Calculated properties

compound, symmetry, case, theory, ²⁷Al nuclear quadrupole coupling constant (NQCC) [MHz], Voronoi spin population of the atom [electrons]
wurtzite AlN, -, "Ti replacing Al next to Si replacing Al, charge -1, spin 3/2, about C1 symmetry, nucleus: Al with 4 N at 1.84 to 1.95 Å, 2.9 Å from the atom with the most spin", r2SCAN on HSE06 geometries, -6.10, 0.110
alpha-Al2O3, R-3c, "Ta replacing Al, charge -1, spin 3/2, about C3 symmetry, nucleus: Al with 6 O at 1.81 to 1.98 Å, 3.55 Å from the atom with the most spin, mean of 3 alike", r2SCAN on HSE06 geometries, -4.25, 0.005